Calculated properties

Formula	Space group	Case	Method	Result
TiCoGe2	P4/nmm	neutral Ge vacancy (4-fold site), 32-atom cell	DFT-HSE06	electronic density of states near the Fermi level (within about 0.4 eV) 0.385 states/eV per atom
BaMg	Pmma	-	DFT-HSE06	volume 42.4 Å³ per atom